DFT results

[r2SCAN] MoFeRhPt in I-4m2, No. 119: Mo-4d N(EF) per eV per Mo atom = 0.85, Fe-3d N(EF) per eV per Fe atom = 0.46, Rh-4d N(EF) per eV per Rh atom = 0.39, Pt-5d N(EF) per eV per Pt atom = 0.22
[r2SCAN] Zr2Cu3Ga in Fmmm: plasma frequency ωp = 4.25 eV, root-mean-square Fermi velocity = 3.99 ×10⁵ m/s, electrical resistivity times electron MFP = 11.5 ×10⁻¹⁶ Ω m², lowest free-carrier plasma energy = 3.02 eV, plasma frequency along the direction where it is highest = 5.95 eV, ρλ product along the best axis = 5.96 ×10⁻¹⁶ Ω m²
[r²SCAN shifted to the HSE06 gap] SmYNCl3 in C2/m, No. 12: 589 nm refractive index along an indicatrix axis inclined at 22° to a = 1.97, real part of the refractive index for E ∥ b at 589 nm = 2.04, n (λ = 589 nm, E at 51° to c) = 2.04
[r2SCAN] ScTi2NiIr2Al3 in Amm2, No. 38: intensity reflection coefficient at 450 nm = 51 %, intensity reflection coefficient at 550 nm = 53 %, intensity reflection coefficient at 633 nm = 56 %, intensity reflection coefficient at 650 nm = 57 %
[r2SCAN] Ca2AgZn4Si3 in P-4m2, No. 115: Vzz at the Ca nucleus = -1.21 ×10²¹ V/m², asymmetry parameter of the electric field gradient at Ca = 0.95, absolute value of eQV_zz/h at the calcium nucleus = 1.19 MHz, position of the highest-frequency peak in the calcium NQR spectrum = 0.230 MHz, Vzz at the Ag nucleus = -3.49 ×10²¹ V/m², asymmetry parameter of the electric field gradient at Ag = 0.00
[r²SCAN+U] Ra2UHfO6 in Fm-3m, No. 225: mean atomic volume = 17 Å³/atom
[r²SCAN+rVV10] Ho2NBrCl2 in C2/m: mean atomic volume = 22 Å³/atom
[r²SCAN+rVV10] KYPdCl6 in P312, No. 149: formation energy from the elements = -1.9 eV/atom